Relaxed structures from a DFT study of Mo on Al's site at the 1/2⟨110⟩ 60° dislocation in Al (Fm-3m)

They can include metastable forms and reference structures, such as a clean host or a free molecule. Learned potentials proposed many of the starting structures, and made any amorphous part.

The defect in the dipole's cell (Al629Mo), relaxed in PBEsol with the first 420 atoms held:
630
Lattice="43.3893 0 -0.7098 1.2841 27.7781 0.7352 0 0 8.5178" pbc="T T T"
Al 42.283 10.453 -0.291
Al 39.009 12.646 -0.262
Al 27.617 3.15 -0.191
Al 22.583 3.271 -0.233
Al 24.313 5.518 -0.17
Al 40.767 8.048 -0.192
Al 37.442 10.248 -0.186
Al 36.067 0.99 -0.058
Al 32.639 3.179 -0.118
Al 37.671 3.33 -0.068
Al 29.294 5.449 -0.14
Al 34.268 5.519 -0.109
Al 39.254 5.678 -0.104
Al 26.018 7.792 -0.125
Al 30.944 7.769 -0.119
Al 21.109 7.94 -0.125
Al 35.867 7.873 -0.133
Al 41.154 1.187 -0.003
Al 42.734 3.523 -0.03
Al 2.209 8.272 0.344
Al 3.698 10.674 0.251
Al 0.896 5.864 0.652
Al 2.873 1.386 0.794
Al 4.491 3.717 0.83
Al 39.265 24.295 0.781
Al 44.328 24.488 0.819
Al 40.845 26.63 0.753
Al 41.233 19.77 0.943
Al 42.745 22.14 0.854
Al 8.019 1.49 0.991
Al 42.991 15.171 1.014
Al 39.718 17.365 1.043
Al 18.273 1.177 1.109
Al 13.153 1.408 1.09
Al 9.747 3.768 1.118
Al 6.125 5.994 1.135
Al 41.42 12.756 1.096
Al 38.171 14.949 1.142
Al 25.104 3.194 1.203
Al 20.053 3.373 1.179
Al 14.944 3.61 1.175
Al 21.814 5.596 1.242
Al 43.195 8.152 1.166
Al 39.868 10.345 1.187
Al 36.594 12.546 1.214
Al 33.527 0.907 1.316
Al 30.129 3.143 1.265
Al 35.153 3.246 1.332
Al 26.805 5.466 1.262
Al 31.78 5.468 1.298
Al 36.758 5.592 1.316
Al 16.768 5.804 1.251
Al 41.759 5.77 1.322
Al 11.492 6.012 1.274
Al 28.48 7.762 1.299
Al 33.406 7.808 1.298
Al 23.559 7.853 1.292
Al 18.676 8.045 1.302
Al 38.322 7.954 1.264
Al 13.914 8.303 1.338
Al 35.008 10.167 1.269
Al 38.609 1.086 1.392
Al 40.196 3.424 1.367
Al 9.278 8.399 1.398
Al 15.6 10.571 1.396
Al 17.28 12.84 1.433
Al 10.841 10.766 1.463
Al 12.485 13.056 1.479
Al 14.131 15.335 1.505
Al 9.285 15.421 1.545
Al 2.543 26.828 1.519
Al 4.59 8.361 1.597
Al 6.091 10.733 1.584
Al 7.673 13.087 1.55
Al 4.438 15.35 1.617
Al 1.169 17.57 1.647
Al 6.042 17.709 1.586
Al 10.927 17.733 1.557
Al 2.744 19.945 1.594
Al 12.593 20.028 1.586
Al 7.667 20.05 1.58
Al 4.342 22.299 1.57
Al 14.298 22.302 1.631
Al 9.317 22.37 1.6
Al 5.97 24.639 1.578
Al 7.621 26.969 1.622
Al 2.851 12.971 1.67
Al 16.026 24.549 1.694
Al 10.992 24.67 1.651
Al 12.698 26.944 1.728
Al 1.298 10.569 1.763
Al 17.784 26.762 1.766
Al 1.9 3.621 2.147
Al 38.295 26.529 2.14
Al 0.314 1.288 2.159
Al 3.465 5.945 2.217
Al 41.802 24.394 2.223
Al 43.389 26.731 2.198
Al 5.437 1.463 2.298
Al 43.678 19.864 2.326
Al 40.24 22.048 2.268
Al 7.12 3.751 2.441
Al 43.83 12.869 2.449
Al 42.132 17.473 2.403
Al 38.805 19.665 2.425
Al 15.714 1.298 2.523
Al 10.59 1.477 2.476
Al 42.283 10.453 2.548
Al 40.58 15.061 2.495
Al 27.617 3.15 2.649
Al 22.583 3.271 2.606
Al 17.508 3.488 2.596
Al 12.357 3.721 2.583
Al 40.767 8.048 2.648
Al 39.009 12.646 2.577
Al 32.639 3.179 2.722
Al 29.294 5.449 2.7
Al 24.312 5.518 2.669
Al 34.268 5.519 2.73
Al 19.304 5.694 2.663
Al 39.254 5.678 2.736
Al 14.176 5.92 2.684
Al 8.78 6.023 2.666
Al 26.018 7.792 2.714
Al 30.943 7.769 2.72
Al 21.109 7.94 2.714
Al 35.867 7.873 2.706
Al 16.274 8.166 2.736
Al 37.442 10.248 2.653
Al 36.067 0.99 2.781
Al 41.154 1.187 2.837
Al 37.671 3.33 2.771
Al 42.734 3.523 2.809
Al 11.592 8.408 2.785
Al 17.988 10.436 2.791
Al 13.221 10.698 2.846
Al 6.946 8.365 2.88
Al 8.466 10.761 2.934
Al 14.886 12.964 2.875
Al 10.078 13.096 2.929
Al 11.711 15.399 2.942
Al 5.264 13.044 3.023
Al 6.861 15.402 2.995
Al 3.602 17.651 3.031
Al 8.484 17.739 2.988
Al 13.367 17.689 2.969
Al 5.204 20.01 3.003
Al 15.051 19.967 3.008
Al 10.131 20.057 3.002
Al 1.852 22.226 2.984
Al 6.83 22.35 3.002
Al 11.806 22.353 3.037
Al 3.457 24.572 2.968
Al 8.481 24.676 3.034
Al 5.082 26.911 2.983
Al 3.698 10.674 3.091
Al 2.017 15.271 3.087
Al 13.506 24.626 3.097
Al 10.161 26.978 3.105
Al 2.209 8.272 3.184
Al 15.237 26.868 3.173
Al 0.896 5.864 3.491
Al 2.873 1.386 3.633
Al 39.265 24.295 3.62
Al 40.845 26.63 3.592
Al 4.491 3.717 3.669
Al 42.745 22.14 3.694
Al 44.328 24.488 3.658
Al 8.019 1.49 3.83
Al 41.233 19.77 3.782
Al 18.273 1.177 3.948
Al 13.153 1.408 3.929
Al 41.42 12.756 3.935
Al 42.991 15.171 3.853
Al 39.718 17.365 3.882
Al 25.104 3.194 4.042
Al 20.053 3.373 4.018
Al 14.944 3.61 4.014
Al 9.747 3.768 3.958
Al 6.125 5.994 3.974
Al 43.195 8.152 4.005
Al 39.868 10.345 4.027
Al 38.171 14.949 3.981
Al 30.129 3.143 4.105
Al 26.805 5.466 4.102
Al 31.78 5.468 4.137
Al 21.814 5.596 4.082
Al 16.768 5.804 4.09
Al 11.492 6.012 4.114
Al 28.48 7.762 4.138
Al 33.406 7.808 4.137
Al 23.559 7.853 4.131
Al 18.676 8.045 4.142
Al 38.322 7.954 4.104
Al 35.008 10.167 4.108
Al 36.594 12.546 4.053
Al 33.527 0.907 4.155
Al 38.609 1.086 4.231
Al 35.153 3.246 4.171
Al 40.196 3.424 4.206
Al 36.758 5.592 4.155
Al 41.759 5.77 4.161
Al 13.914 8.303 4.177
Al 9.278 8.399 4.238
Al 15.6 10.571 4.235
Al 10.841 10.766 4.302
Al 17.28 12.84 4.272
Al 12.485 13.056 4.318
Al 14.131 15.335 4.344
Al 4.59 8.361 4.436
Al 6.091 10.733 4.423
Al 7.673 13.087 4.389
Al 9.285 15.421 4.384
Al 6.042 17.709 4.425
Al 10.927 17.733 4.397
Al 2.744 19.945 4.433
Al 12.593 20.028 4.425
Al 7.667 20.05 4.419
Al 4.342 22.299 4.409
Al 9.317 22.37 4.44
Al 5.97 24.639 4.417
Al 2.543 26.828 4.358
Al 2.851 12.971 4.509
Al 4.438 15.35 4.456
Al 1.169 17.57 4.487
Al 14.298 22.302 4.47
Al 16.026 24.549 4.533
Al 10.992 24.67 4.49
Al 7.621 26.969 4.461
Al 1.298 10.569 4.602
Al 17.784 26.762 4.605
Al 12.698 26.944 4.567
Al 0.314 1.288 4.998
Al 1.9 3.621 4.986
Al 38.295 26.529 4.98
Al 43.389 26.731 5.037
Al 5.437 1.463 5.137
Al 3.465 5.945 5.056
Al 40.24 22.048 5.107
Al 41.802 24.394 5.062
Al 42.132 17.473 5.243
Al 43.678 19.864 5.165
Al 10.59 1.477 5.316
Al 7.12 3.751 5.281
Al 43.83 12.869 5.289
Al 40.58 15.061 5.334
Al 38.805 19.665 5.265
Al 15.714 1.298 5.362
Al 22.583 3.271 5.445
Al 17.508 3.488 5.436
Al 12.357 3.721 5.422
Al 42.283 10.453 5.387
Al 39.009 12.646 5.417
Al 27.617 3.15 5.488
Al 29.294 5.449 5.539
Al 24.312 5.518 5.508
Al 19.304 5.694 5.502
Al 14.176 5.92 5.523
Al 8.78 6.023 5.506
Al 35.867 7.873 5.545
Al 40.767 8.048 5.487
Al 37.442 10.248 5.493
Al 36.067 0.99 5.62
Al 32.639 3.179 5.561
Al 37.671 3.33 5.61
Al 42.734 3.523 5.648
Al 34.268 5.519 5.57
Al 39.254 5.678 5.575
Al 26.018 7.792 5.553
Al 30.944 7.769 5.56
Al 21.109 7.94 5.553
Al 16.274 8.166 5.576
Al 11.592 8.408 5.624
Al 17.988 10.436 5.63
Al 41.154 1.187 5.676
Al 6.946 8.365 5.72
Al 13.221 10.698 5.685
Al 14.886 12.964 5.714
Al 8.466 10.761 5.773
Al 10.078 13.096 5.768
Al 6.861 15.402 5.835
Al 11.711 15.399 5.781
Al 8.484 17.739 5.827
Al 13.367 17.689 5.809
Al 5.204 20.01 5.842
Al 15.051 19.967 5.847
Al 10.131 20.057 5.841
Al 1.852 22.226 5.823
Al 6.83 22.35 5.841
Al 3.457 24.572 5.807
Al 5.082 26.911 5.823
Al 3.698 10.674 5.93
Al 5.264 13.044 5.863
Al 2.017 15.271 5.926
Al 3.602 17.651 5.871
Al 11.806 22.353 5.877
Al 13.506 24.626 5.936
Al 8.481 24.676 5.873
Al 10.161 26.978 5.945
Al 2.209 8.272 6.023
Al 15.237 26.868 6.012
Al 0.896 5.864 6.33
Al 40.845 26.63 6.432
Al 2.873 1.386 6.472
Al 4.491 3.717 6.508
Al 42.745 22.14 6.533
Al 39.265 24.295 6.459
Al 44.328 24.488 6.497
Al 41.233 19.77 6.622
Al 8.019 1.49 6.669
Al 42.991 15.171 6.692
Al 39.718 17.365 6.722
Al 18.273 1.177 6.787
Al 13.153 1.408 6.769
Al 9.747 3.768 6.797
Al 6.125 5.994 6.814
Al 43.195 8.152 6.845
Al 41.42 12.756 6.775
Al 38.171 14.949 6.82
Al 30.129 3.143 6.944
Al 25.104 3.194 6.882
Al 20.053 3.373 6.858
Al 14.944 3.61 6.853
Al 26.805 5.466 6.941
Al 21.814 5.596 6.921
Al 16.768 5.804 6.929
Al 38.322 7.954 6.943
Al 35.008 10.167 6.948
Al 39.868 10.345 6.866
Al 36.594 12.546 6.893
Al 33.527 0.907 6.995
Al 35.153 3.246 7.01
Al 40.196 3.424 7.046
Al 31.78 5.468 6.976
Al 36.758 5.592 6.995
Al 41.759 5.77 7
Al 11.493 6.012 6.953
Al 28.48 7.762 6.977
Al 33.406 7.808 6.976
Al 23.559 7.853 6.971
Al 18.676 8.045 6.981
Al 13.914 8.303 7.016
Al 38.609 1.086 7.071
Al 9.278 8.399 7.077
Al 15.6 10.571 7.074
Al 10.841 10.766 7.142
Al 17.28 12.84 7.112
Al 7.673 13.087 7.228
Al 12.485 13.056 7.157
Al 14.131 15.335 7.183
Al 9.285 15.421 7.223
Al 10.927 17.733 7.236
Al 4.342 22.299 7.248
Al 2.543 26.828 7.197
Al 4.59 8.361 7.275
Al 6.091 10.733 7.262
Al 2.851 12.971 7.348
Al 4.438 15.35 7.295
Al 1.169 17.57 7.326
Al 6.042 17.709 7.265
Al 2.744 19.945 7.273
Al 12.593 20.028 7.264
Al 7.667 20.05 7.258
Al 14.298 22.302 7.31
Al 9.317 22.37 7.279
Al 5.97 24.639 7.256
Al 10.992 24.67 7.33
Al 7.621 26.969 7.301
Al 1.298 10.569 7.442
Al 16.026 24.549 7.372
Al 17.784 26.762 7.445
Al 12.698 26.944 7.406
Al 0.314 1.288 7.838
Al 1.9 3.621 7.826
Al 38.295 26.529 7.819
Al 3.465 5.945 7.895
Al 40.24 22.048 7.947
Al 41.802 24.394 7.901
Al 43.389 26.731 7.876
Al 5.437 1.463 7.977
Al 43.678 19.864 8.005
Al 7.12 3.751 8.12
Al 43.83 12.869 8.128
Al 42.132 17.473 8.082
Al 38.805 19.665 8.104
Al 15.714 1.298 8.202
Al 10.59 1.477 8.155
Al 40.58 15.061 8.174
Al 17.508 3.488 8.275
Al 12.357 3.721 8.262
Al 19.304 5.694 8.341
Al 8.78 6.023 8.345
Al 14.176 5.92 8.362
Al 16.274 8.166 8.415
Al 11.592 8.408 8.464
Al 17.988 10.436 8.47
Al 13.221 10.698 8.524
Al 6.946 8.365 8.559
Al 8.466 10.761 8.613
Al 14.886 12.964 8.553
Al 10.078 13.096 8.607
Al 11.711 15.399 8.621
Al 13.367 17.689 8.648
Al 3.457 24.572 8.647
Al 5.264 13.044 8.702
Al 6.861 15.402 8.674
Al 3.602 17.651 8.71
Al 8.484 17.739 8.667
Al 5.204 20.01 8.681
Al 15.051 19.967 8.687
Al 10.131 20.057 8.68
Al 1.852 22.226 8.663
Al 6.83 22.35 8.681
Al 11.806 22.353 8.716
Al 8.481 24.676 8.713
Al 5.082 26.911 8.662
Al 2.017 15.271 8.766
Al 13.506 24.626 8.776
Al 10.161 26.978 8.784
Al 15.237 26.868 8.852
Al 25.913 0.869 -0.269
Al 20.831 1.058 -0.305
Al 30.978 0.846 -0.159
Al 34.176 12.465 -0.155
Al 27.684 10.089 -0.099
Al 32.568 10.109 -0.124
Al 22.815 10.215 -0.08
Al 29.322 12.404 -0.083
Al 30.957 14.722 -0.088
Al 24.491 12.493 -0.045
Al 26.134 14.809 -0.015
Al 28.843 24.003 0.316
Al 23.65 24.217 0.288
Al 32.511 21.827 0.368
Al 25.465 26.392 0.368
Al 30.576 26.317 0.472
Al 34.116 24.109 0.638
Al 35.739 26.434 0.668
Al 37.714 21.955 0.81
Al 23.38 0.946 1.128
Al 36.4 19.548 1.114
Al 28.443 0.835 1.197
Al 34.913 17.146 1.214
Al 25.245 10.131 1.332
Al 30.125 10.083 1.313
Al 31.746 12.418 1.31
Al 33.355 14.77 1.279
Al 20.392 10.315 1.354
Al 26.904 12.424 1.356
Al 22.072 12.586 1.392
Al 28.538 14.731 1.367
Al 23.718 14.843 1.43
Al 30.128 17.071 1.358
Al 27.016 19.342 1.441
Al 31.636 19.451 1.414
Al 18.94 15.118 1.468
Al 25.371 17.087 1.479
Al 20.627 17.397 1.51
Al 15.803 17.612 1.541
Al 22.362 19.67 1.562
Al 17.505 19.883 1.586
Al 29.836 21.782 1.624
Al 24.414 21.888 1.601
Al 19.301 22.128 1.637
Al 26.256 24.054 1.719
Al 21.098 24.339 1.703
Al 28.014 26.326 1.815
Al 22.901 26.522 1.774
Al 31.487 24.06 1.87
Al 33.167 26.356 2.01
Al 35.143 21.873 2.082
Al 36.71 24.199 2.151
Al 20.829 1.061 2.534
Al 37.316 17.249 2.537
Al 25.915 0.868 2.572
Al 35.762 14.848 2.63
Al 30.983 0.848 2.682
Al 27.684 10.092 2.745
Al 32.568 10.108 2.715
Al 34.173 12.467 2.683
Al 32.506 17.089 2.712
Al 34.008 19.457 2.7
Al 22.813 10.21 2.761
Al 29.324 12.407 2.757
Al 24.484 12.482 2.798
Al 19.674 12.713 2.834
Al 26.129 14.747 2.83
Al 30.937 14.744 2.75
Al 21.33 14.987 2.873
Al 16.544 15.235 2.908
Al 27.749 17.069 2.854
Al 23 17.249 2.91
Al 18.223 17.509 2.949
Al 29.279 19.426 2.906
Al 24.748 19.5 2.947
Al 19.946 19.781 2.997
Al 27.127 21.72 2.99
Al 21.837 22.021 3.048
Al 16.791 22.225 3.058
Al 23.676 24.206 3.122
Al 18.556 24.448 3.121
Al 32.484 21.818 3.199
Al 28.845 24.027 3.156
Al 25.467 26.393 3.211
Al 20.34 26.647 3.188
Al 30.577 26.312 3.312
Al 34.119 24.101 3.478
Al 35.735 26.432 3.507
Al 37.715 21.953 3.649
Al 28.443 0.834 4.036
Al 23.38 0.946 3.97
Al 34.911 17.146 4.046
Al 36.4 19.544 3.951
Al 31.748 12.418 4.144
Al 33.35 14.773 4.116
Al 25.246 10.129 4.173
Al 30.125 10.081 4.154
Al 20.392 10.316 4.193
Al 26.904 12.418 4.205
Al 22.072 12.588 4.238
Al 28.541 14.725 4.215
Al 30.117 17.078 4.225
Al 23.718 14.844 4.272
Al 18.941 15.118 4.312
Al 25.373 17.092 4.283
Al 31.634 19.445 4.252
Al 20.63 17.398 4.354
Al 15.801 17.612 4.382
Al 27.004 19.378 4.413
Al 22.365 19.672 4.404
Al 17.504 19.883 4.426
Al 24.407 21.891 4.439
Al 29.834 21.788 4.45
Al 19.303 22.129 4.475
Al 21.094 24.343 4.539
Al 26.255 24.04 4.561
Al 22.901 26.523 4.61
Al 31.481 24.05 4.715
Al 28.012 26.314 4.661
Al 33.167 26.353 4.847
Al 35.15 21.87 4.917
Al 36.711 24.197 4.991
Al 25.914 0.863 5.413
Al 20.831 1.059 5.373
Al 37.312 17.25 5.374
Al 30.979 0.843 5.519
Al 34.175 12.465 5.522
Al 35.765 14.847 5.469
Al 32.531 17.075 5.543
Al 34.01 19.454 5.534
Al 27.684 10.086 5.586
Al 32.569 10.108 5.554
Al 22.818 10.214 5.6
Al 29.324 12.397 5.6
Al 24.491 12.49 5.642
Al 30.954 14.722 5.588
Al 19.674 12.715 5.673
Al 26.137 14.804 5.671
Al 21.336 14.994 5.716
Al 16.541 15.235 5.747
Al 27.77 17.113 5.73
Al 23.032 17.269 5.745
Al 18.224 17.511 5.789
Al 29.301 19.465 5.787
Al 24.735 19.55 5.822
Al 19.948 19.78 5.835
Al 27.119 21.717 5.865
Al 21.817 22.037 5.888
Al 16.794 22.224 5.898
Al 32.545 21.832 6.041
Al 28.836 23.992 6.004
Al 23.65 24.216 5.96
Al 18.55 24.454 5.959
Al 25.469 26.384 6.048
Al 20.333 26.65 6.027
Al 30.576 26.31 6.148
Al 34.135 24.114 6.314
Al 35.743 26.437 6.347
Al 37.713 21.955 6.488
Al 23.38 0.945 6.807
Al 36.397 19.548 6.79
Al 28.441 0.833 6.876
Al 34.916 17.142 6.888
Al 25.249 10.133 7.01
Al 30.128 10.078 6.992
Al 20.392 10.317 7.032
Al 31.752 12.415 6.987
Al 26.906 12.451 7.039
Al 33.365 14.764 6.956
Al 30.188 17.035 7.038
Al 22.075 12.595 7.075
Al 28.546 14.756 7.054
Al 23.733 14.868 7.109
Al 18.943 15.122 7.149
Al 25.402 17.187 7.143
Al 31.66 19.446 7.088
Al 20.644 17.401 7.19
Al 15.8 17.611 7.22
Mo 27.02 19.37 7.186
Al 22.357 19.689 7.244
Al 17.504 19.881 7.266
Al 29.928 21.809 7.309
Al 24.412 21.909 7.291
Al 19.294 22.133 7.316
Al 26.246 24.054 7.398
Al 21.085 24.347 7.382
Al 22.894 26.527 7.45
Al 28.017 26.306 7.497
Al 31.52 24.078 7.556
Al 33.178 26.363 7.686
Al 35.144 21.873 7.76
Al 36.705 24.197 7.831
Al 37.313 17.25 8.214
Al 35.766 14.846 8.311
Al 32.537 17.071 8.395
Al 34.01 19.457 8.381
Al 19.674 12.715 8.512
Al 21.335 14.993 8.545
Al 27.776 17.097 8.492
Al 29.311 19.437 8.536
Al 16.54 15.235 8.586
Al 23.029 17.269 8.59
Al 18.225 17.51 8.625
Al 24.74 19.528 8.609
Al 27.11 21.708 8.648
Al 19.947 19.781 8.675
Al 21.816 22.032 8.732
Al 16.794 22.223 8.737
Al 18.551 24.452 8.799
Al 20.333 26.649 8.869
